First-principles data

Q: What does MS2 give for La2Ni2GeSi (P4mm)?
A: The mean density of states in a window of roughly ±0.4 eV centred on EF is 0.756 states/eV per atom.

Task: estimate the DFT (PBEsol) result for the (001) surface of orthorhombic CaTiO3 (Pnma) (5.3 Å film).
Answer: electron affinity 3.01 eV

Q: What does SCAN+rVV10 give for the (001) surface of wolframite-type GaTaO4 (P2/c) (9.9 Å film)?
A: The calculated direct gap Eg,dir is 3.366 eV.

Task: estimate the r2SCAN meta-GGA result for the (010) surface of TlCdSb (Pnma) (4.9 Å film).
Answer: specific surface energy 0.36 J/m^2

Q: What does DFT (PBEsol) give for a neutral Mg vacancy (next to 3 Se and 1 Te) in MgCd3Se2Te2 (P3m1) (48-atom cell) (remark: doubtful: the moment doesn't fit the electron count, so bands are partly filled on this k-mesh)?
A: The cell spin magnetic moment is 1.111 μ_B and the maximum atom-resolved spin moment is 0.137 μ_B.

Task: estimate the r²SCAN+rVV10 result for the (1 0 0) face of hafnium molybdenum oxide HfMoO4 (Cmmm) (13.4 Å thick).
Answer: work function Φ 5.23 eV

Q: What does DFT-LDA give for the Sc6Se5S(0 1 0) surface (C2/m) (5.7 Å thick)?
A: The work function Φ is 3.38 eV.

Task: estimate the r2SCAN meta-GGA result for a neutral S vacancy defect (next to 3 W) in TaWS2Se2 (R3m) (24 atoms per supercell, pure elements as reference) (remark: doubtful: it includes the strain energy of another functional's geometry).
Answer: energy of formation 3.74 eV

Q: What does r²SCAN+SOC give for a Pd-on-Au substitution in Au-Ag compound AuAg2 (Immm) (1-in-9 replacement) (remark: doubtful: it includes the strain energy of another functional's geometry)?
A: The ΔE_sub is -0.19 eV.

Task: estimate the r2SCAN meta-GGA result for an Al-on-Cd substitution (site 4 of 6) in Cd6STe5 (P3m1) (1-in-18 replacement).
Answer: a 4.566 Å, c-axis length 22.29 Å, avg. dopant–NN distance (4 neighbors) 2.658 Å and change in cell volume per atom 0.067 %

Q: What does SevenNet-0 (machine-learned potential) give for the rubidium silver mercury selenide RbAgHgSe2 (C2/m) (remark: doubtful: it relaxed to a cell whose proportions differ from the given one's by over 8%; without LO-TO splitting)?
A: The highest-frequency Γ mode without LO–TO splitting is 171 cm-1.

Task: estimate the TASK result for the (0001) face of strontium arsenide Sr3As2 (P-3m1) (20.2 Å thick).
Answer: IP 2.67 eV

Q: What does DFT (PBEsol) give for Cs4Au2AsP (Amm2)?
A: The K0 is 19 GPa.

Task: estimate the r2SCAN meta-GGA result for the Cu-Al compound Cu7Al3 (C2/m).
Answer: volume 12.2 A^3/atom

Q: What does r²SCAN+rVV10 give for a Cr-on-vanadium substitution in vanadium cadmium chloride V2CdCl6 (C2/m) (1-in-6 replacement) (remark: not the ground state)?
A: The ΔE_sub is 1.06 eV.

Task: estimate the r2SCAN meta-GGA result for TaNb2W3 (P2/m).
Answer: a 2.788 Å, cell parameter along the b axis 4.565 Å, c-axis length 7.914 Å, volumetric mass density 15.14 g/cm^3, average nearest-neighbor distance 2.788 Å and mean nearest-neighbour (NN) distance of tungsten for a coordination number of 8 2.794 Å

Task: estimate the DFT (PBEsol) result for the Ti-Ta-Co compound Ti5TaCo6 (Cmmm).
Answer: polycrystalline longitudinal elastic wave velocity vl 5.499 km/s, S-wave velocity of the polycrystalline material 2.434 km/s and θD^el 348.4 K

Q: What does HSE06 hybrid DFT give for a neutral Sc vacancy defect (next to 2 Al, 6 Mg and 6 Sc) in Mg-Sc-Al compound Mg5Sc6Al (Cmmm) (36 atoms per supercell, pure elements as reference) (remark: doubtful: it includes the strain energy of another functional's geometry)?
A: The energy of formation is 1.77 eV.

Q: What does HSE06 hybrid DFT give for a vanadium-on-Nb substitution in niobium gallium fluoride NbGaF6 (R-3) (1-in-4 replacement) (remark: doubtful)?
A: The calculated widest band gap in the vicinity of the Fermi level is 2.601 eV.

Task: estimate the r2SCAN meta-GGA result for the V-Cu-Ag-Ga compound V4CuAgGa2 (Pm).
Answer: volume 14.0 A^3/atom

Task: estimate the HSE06 hybrid DFT result for the (101) surface of Sr3Al2O6 (I4/mmm) (7.4 Å film).
Answer: average nearest-neighbor distance 2.012 Å, z_max − z_min of the slab's atomic positions 7.029 Å and minimum distance between any two atoms 1.747 Å

Task: estimate the r²SCAN+rVV10 result for BiSb3P4S4 (P1).
Answer: hole conductivity effective mass (directional harmonic mean) 0.386 m₀

Task: estimate the HISS result for the (1 1 0) face of Ru-Rh-Co compound RuRhCo (I4mm) (9.3 Å thick) (remark: doubtful).
Answer: work function Φ 4.34 eV

Task: estimate the r2SCAN meta-GGA result for the (1 1 0) face of Ta-W-Mo compound TaWMo (I4mm) (13.5 Å thick).
Answer: average nearest-neighbor distance 2.697 Å, z_max − z_min of the slab's atomic positions 11.23 Å and minimum distance between any two atoms 2.624 Å